The densely packed, square-faceted A step on the (111) facet of Pt [No. 225] (no reconstruction, monolayer-high, from the (335) vicinal surface with 8.8 Å wide terraces) was studied in PBEsol (remark: the same calculation in r2SCAN+rVV10 missed its lab check), where its step energy per repeat unit along the edge equals 383 meV and its step energy per unit length equals 138.2 meV/Å.

The square-microfaceted, densely packed step (type A) on the (111) surface, terminated by Ti atoms, of TiN [No. 225] (single-height step on vicinal (223) with 12.0 Å wide terraces, no reconstruction, PBEsol lowest-energy edge at midpoint chemical potentials, minimum coordination number 3 at N, 1.3 extra N atoms per repeat unit with respect to the bulk and terraces) was studied in r2SCAN+rVV10 on rescaled PBEsol geometries (remark: this method missed its lab check; a single point with large forces left, so relaxing it would change the energy; run without spin, though a magnetic state lies lower; the unreconstructed terrace may be unstable against steps), where its E_step per period (μ halfway between the pure-element limits) equals -995 meV, its step line energy at the midpoint of the chemical potential range bounded by the pure elements equals -332.3 meV/Å, its formation energy per step period at the chemical potential of elemental titanium equals 1732 meV and its formation energy per step period at the chemical potential of elemental nitrogen equals -3722 meV.